Simulation summary

aminated monoclinic HfO2(001), with 3.8 bridging NH2 and 3.8 bridging OH per nm², after replacing 2.8 NH2 per nm² by F, 1.05 nm² cell; r²SCAN+rVV10 (remark: from a provisional projection; the starting surface has a lower form); mean ICOHP of the intact Hf–O back bonds before modification, for surface Hf bonded to 1 F of the added atoms: -4.73 eV; mean ICOHP of the intact Hf–O back bonds after modification, for surface Hf bonded to 1 added F: -4.80 eV
β-Ga$_2$O$_3$(010) prehydroxylated to 5.8 terminal and 5.8 bridging OH per nm² and then covered with 0.7 adsorbed HF per nm², 1.37 nm² slab cell; r²SCAN+rVV10 (remark: from a provisional projection); mean ICOHP of the intact Ga–O back bonds before modification, for surface Ga bonded to 1 F of the added atoms: -4.88 eV; mean ICOHP of the intact Ga–O back bonds after modification, for surface Ga bonded to 1 added F: -4.96 eV
(0001) face of low quartz (SiO$_2$), initially adsorbate-free and closed by Si–O–Si linkages, with HF adsorbed to an areal density of 4.9 nm⁻², 1.44 nm² slab cell; r²SCAN+rVV10 (remark: a rebuilt layer, which a real surface needn't reach; from a provisional projection); mean ICOHP of the intact Si–O back bonds before modification, for surface Si bonded to 1 F of the added atoms: -9.14 eV; mean ICOHP of the intact Si–O back bonds after modification, for surface Si bonded to 1 added F: -9.21 eV
rearranged OH-terminated amorphous InGaZnO$_4$ after adsorption of 3.4 HCl/nm², 1.16 nm² slab cell; r²SCAN+rVV10 (remark: a rebuilt layer, which a real surface needn't reach; from a provisional projection; one patch of a glass that a learned potential made); mean ICOHP of the intact Zn–O back bonds before modification, for surface Zn bonded to 1 Cl of the added atoms: -2.01 eV; mean ICOHP of the intact Zn–O back bonds after modification, for surface Zn bonded to 1 added Cl: -1.79 eV
hydroxylated anatase TiO$_2$(001) with 4.7 singly coordinated OH per nm², after adsorbing 4.7 HCl per nm², 1.28 nm² slab cell; r²SCAN+rVV10 (remark: from a provisional projection); mean ICOHP of the intact Ti–O back bonds before modification, for surface Ti bonded to 1 Cl of the added atoms: -4.70 eV; mean ICOHP of the intact Ti–O back bonds after modification, for surface Ti bonded to 1 added Cl: -4.23 eV
initially bare amorphous Al2O3, after adsorbing 2.7 HF per nm², 1.11 nm² cell; r²SCAN+rVV10 (remark: a rebuilt layer, which a real surface needn't reach; from a provisional projection; one patch of a glass that a learned potential made); mean ICOHP of the intact Al–O back bonds before modification, for surface Al bonded to 1 F of the added atoms: -5.74 eV; mean ICOHP of the intact Al–O back bonds after modification, for surface Al bonded to 1 added F: -5.22 eV
Cl-substituted m-ZrO$_2$($\bar{1}$11), initially bare, with 3.0 O per nm² removed and 2 Cl added for each, 1.33 nm² slab cell; r²SCAN+rVV10 (remark: from a provisional projection); mean ICOHP of the intact Zr–O back bonds before modification, for surface Zr bonded to 1 Cl of the added atoms: -4.04 eV; mean ICOHP of the intact Zr–O back bonds after modification, for surface Zr bonded to 1 added Cl: -4.14 eV